{"compound": "one Sr atom on free-standing monolayer 1H-MoTe2 with two Te vacancies, one in each face and as close as they can be", "method": "rev-vdW-DF2 on r2SCAN+rVV10 geometries", "remark": "not checked against measurements; leaving the opening costs more", "barrier to pass through the sheet from where it lands [eV]": 1.87, "barrier to pass through the sheet from its deepest site [eV]": 2.22}
{"compound": "wurtzite AlN", "space_group": "P63mc", "system": "Sb on N's site, charge +2, spin 1, about Cs symmetry, nucleus: N with 4 Al at 1.85 to 1.92 Å, 3.15 Å from the atom with the most spin, mean of 2 alike", "method": "HSE06 hybrid DFT", "net p spin on the atom (in its PAW sphere) [electrons]": 0.068}